Calculated properties

The reaction H2(g) + F* → H* + HF(g) (exchange with a surface group; the two bonds swap partners) at a surface Ge atom on F-covered Ge(001)-2×1 (2.56 nm² cell) was studied in HSE06-D3(BJ)//r²SCAN+rVV10 (remark: not checked against measurements), where its adsorption energy before reaction (negative if bound) equals -0.10 eV, its reaction energy (from the separated reactants to the separated products) equals -0.04 eV, its reaction energy (from the separated reactants to the adsorbed products, before desorption) equals -0.50 eV and its desorption energy of the gaseous product equals 0.46 eV.